According to DFT-PBEsol, a substitutional Cd impurity at the Ga site in BaSr2GaO4F [No. 140] (1 out of 4) has a net spin magnetization integrated over the cell of 1 μB and a maximum site-projected spin moment of 0.179 μB.